DFT results

compound; symmetry; system; theory; remark; result; experimental value
Y4LuP5; I4/m; +2% biaxial strain in the (001) plane; DFT (PBEsol); -; "spectral reflectance at 589 nm 37.77 %; optical constant n at 589 nm 3.179; imaginary refractive index (589 nm) 1.723; optical constant n at 193 nm 1.745; imaginary refractive index (193 nm) 2.290"; -
Mo3Cr4; C2/m; -; AM05; -; "spectral reflectance at 589 nm 66.96 %; optical constant n at 589 nm 3.966; imaginary refractive index (589 nm) 4.833; optical constant n at 193 nm 0.786; imaginary refractive index (193 nm) 2.859"; -
Al2SiO5; Pnnm; -; G0W0+BSE; -; "spectral reflectance at 589 nm 5.989 %; optical constant n at 589 nm 1.648; optical constant n at 193 nm 1.831; imaginary refractive index (193 nm) 0.000"; refractive index 1.638 (andalusite, at 589 nm, mean over optical directions)
HfAg; P4/nmm; +1.5% shear strain between [100] and [001]; DFT (PBEsol); -; "spectral reflectance at 589 nm 56.42 %; optical constant n at 589 nm 3.823; imaginary refractive index (589 nm) 3.440; optical constant n at 193 nm 1.800; imaginary refractive index (193 nm) 1.942"; -
Ga2InNAsP; Pm; -; MS0; -; "spectral reflectance at 589 nm 28.55 %; optical constant n at 589 nm 3.245; imaginary refractive index (589 nm) 0.382; optical constant n at 193 nm 1.741; imaginary refractive index (193 nm) 2.459"; -
CrMo2NbN4; P3m1; -; DFT (PBEsol); -; "spectral reflectance at 589 nm 57.07 %; optical constant n at 589 nm 2.714; imaginary refractive index (589 nm) 3.390; optical constant n at 193 nm 2.240; imaginary refractive index (193 nm) 1.771"; -
ZnSnPb2Se4; P4/mmm; -; r2SCAN meta-GGA; -; "spectral reflectance at 589 nm 52.94 %; optical constant n at 589 nm 5.085; imaginary refractive index (589 nm) 2.489; optical constant n at 193 nm 1.023; imaginary refractive index (193 nm) 1.650"; -
LaCoC2; P4/nmm; -; DFT (PBEsol); -; "spectral reflectance at 589 nm 55.02 %; optical constant n at 589 nm 2.635; imaginary refractive index (589 nm) 3.196; optical constant n at 193 nm 2.167; imaginary refractive index (193 nm) 1.530"; -
PtCu3; Pmm2; -1% uniaxial strain along [010]; DFT (PBEsol); -; "spectral reflectance at 589 nm 63.75 %; optical constant n at 589 nm 2.372; imaginary refractive index (589 nm) 3.847; imaginary refractive index (193 nm) 1.681"; -
BiIn4; P-3m1; +3.6% shear strain between [0001] and [11-20]; DFT (PBEsol); -; "spectral reflectance at 589 nm 86.56 %; optical constant n at 589 nm 1.534; imaginary refractive index (589 nm) 6.264; optical constant n at 193 nm 0.153; imaginary refractive index (193 nm) 1.889"; -
Pd2LaMg; R-3m; -; r2SCAN-L; -; "spectral reflectance at 589 nm 45.85 %; optical constant n at 589 nm 2.195; imaginary refractive index (589 nm) 2.451; optical constant n at 193 nm 0.948; imaginary refractive index (193 nm) 1.628"; -
Ga2Cu4NbSc; P4/mmm; -; DFT (PBEsol); -; "spectral reflectance at 589 nm 59.34 %; optical constant n at 589 nm 2.998; imaginary refractive index (589 nm) 3.676; optical constant n at 193 nm 1.226; imaginary refractive index (193 nm) 2.541"; -
Hf2PbSrO6; Imm2; +0.75% biaxial strain in the (100) plane; HSE06+BSE; -; "spectral reflectance at 589 nm 16.80 %; optical constant n at 589 nm 2.389"; -
SnHgCu2S2Se2; P1; -; r2SCAN meta-GGA; -; "spectral reflectance at 589 nm 29.67 %; optical constant n at 589 nm 2.984; imaginary refractive index (589 nm) 1.049; optical constant n at 193 nm 2.071; imaginary refractive index (193 nm) 1.620"; -
Ni2WTiSi2; P2_1/m; -; DFT (PBEsol); -; "spectral reflectance at 589 nm 52.28 %; optical constant n at 589 nm 3.591; imaginary refractive index (589 nm) 3.004; optical constant n at 193 nm 1.999; imaginary refractive index (193 nm) 2.002"; -
In4S4SeTe; C2/m; -; r2SCAN meta-GGA; -; "spectral reflectance at 589 nm 45.40 %; optical constant n at 589 nm 2.743; imaginary refractive index (589 nm) 2.467; optical constant n at 193 nm 1.441; imaginary refractive index (193 nm) 1.831"; -
Rb2AgYF6; Fm-3m; -; DD-r2SCANH; -; "spectral reflectance at 589 nm 2.660 %; optical constant n at 589 nm 1.390; imaginary refractive index (589 nm) 0.000; optical constant n at 193 nm 1.438; imaginary refractive index (193 nm) 0.000"; -
NiCuYBaO5; P4mm; -; revTPSS; -; "spectral reflectance at 589 nm 42.07 %; optical constant n at 589 nm 1.338; imaginary refractive index (589 nm) 1.942; optical constant n at 193 nm 2.037; imaginary refractive index (193 nm) 0.675"; -
IrB2; Pmmn; -; TASK; -; "spectral reflectance at 589 nm 54.17 %; optical constant n at 589 nm 2.665; imaginary refractive index (589 nm) 3.135; optical constant n at 193 nm 2.173; imaginary refractive index (193 nm) 1.721"; -
Ga3In3PSb5; Pmm2; -; DFT (PBEsol); doubtful; "spectral reflectance at 589 nm 76.06 %; optical constant n at 589 nm 2.766; imaginary refractive index (589 nm) 5.660; optical constant n at 193 nm 0.566"; -
In2Ba3O6; I4/mmm; -1.6% biaxial strain in the (001) plane; HSE06 hybrid DFT; doubtful; spectral reflectance at 589 nm 11.41 %; -
Rh8Nb; I4/mmm; -; DFT (PBEsol); -; "spectral reflectance at 589 nm 68.44 %; optical constant n at 589 nm 3.541; imaginary refractive index (589 nm) 4.925; optical constant n at 193 nm 0.714; imaginary refractive index (193 nm) 2.218"; -
Zr3Pd3Al2Ga; Amm2; -; MN15-L; -; "spectral reflectance at 589 nm 58.83 %; optical constant n at 589 nm 3.525; imaginary refractive index (589 nm) 3.711; optical constant n at 193 nm 1.337; imaginary refractive index (193 nm) 2.108"; -
CdZnAu4O8; F-43m; -; r2SCAN meta-GGA; doubtful: the cells may be in different spin or electronic states, so their differences needn't come from the stated change; "spectral reflectance at 589 nm 23.80 %; optical constant n at 589 nm 2.717; imaginary refractive index (589 nm) 0.667; optical constant n at 193 nm 1.263; imaginary refractive index (193 nm) 0.767"; -
HfGa2O5; Cmcm; -; HSE06+BSE; -; "spectral reflectance at 589 nm 10.62 %; optical constant n at 589 nm 1.967"; -
IrRuO3; Pm-3m; -; r2SCAN meta-GGA; doubtful: two programs disagree under PBEsol; "spectral reflectance at 589 nm 34.67 %; optical constant n at 589 nm 1.961; imaginary refractive index (589 nm) 1.800"; -
Nb5V3; P4/mmm; -; DFT (PBEsol); -; "spectral reflectance at 589 nm 57.61 %; optical constant n at 193 nm 0.821"; -
MgSiO3 post-perovskite; -; -2% biaxial strain in the (001) plane; r2SCAN meta-GGA; -; "spectral reflectance at 589 nm 7.482 %; optical constant n at 589 nm 1.753; imaginary refractive index (589 nm) 0.000; optical constant n at 193 nm 1.942; imaginary refractive index (193 nm) 0.007"; unstrained MgSiO3 (enstatite): refractive index 1.66 (at 589 nm, single listed value)
Ni6SnFe; P4/mmm; -; DFT (PBEsol); -; "spectral reflectance at 589 nm 67.69 %; optical constant n at 589 nm 2.313; imaginary refractive index (589 nm) 4.202; optical constant n at 193 nm 1.329; imaginary refractive index (193 nm) 2.042"; -
GaV3C; Cmcm; at 6 GPa; DFT (PBEsol); doubtful: two programs disagree under PBEsol; "spectral reflectance at 589 nm 49.11 %; imaginary refractive index (589 nm) 2.727; imaginary refractive index (193 nm) 2.159"; -
TlFeO3; R-3; +2.25% shear strain between [1-100] and [11-20]; AK13; -; "spectral reflectance at 589 nm 38.39 %; optical constant n at 589 nm 2.720; imaginary refractive index (589 nm) 1.955; optical constant n at 193 nm 1.197; imaginary refractive index (193 nm) 1.568"; -
YPd5Se; P4/mmm; -; v2-sregTM; -; "spectral reflectance at 589 nm 51.76 %; optical constant n at 589 nm 2.986; imaginary refractive index (589 nm) 2.978; optical constant n at 193 nm 1.513; imaginary refractive index (193 nm) 1.776"; -